Computed values

crystal & space group & method & states at the Fermi level per eV per atom of its element (Rh 4d) & states at the Fermi level per eV per atom of its element (Ag 4d) & states at the Fermi level per eV per atom of its element (In 5s) & states at the Fermi level per eV per atom of its element (In 5p) \\
\hline
AgIn2Mg5Rh2 & P4/mbm, tetragonal & DFT (r2SCAN) & 0.39 & 0.024 & 0.081 & 0.49 \\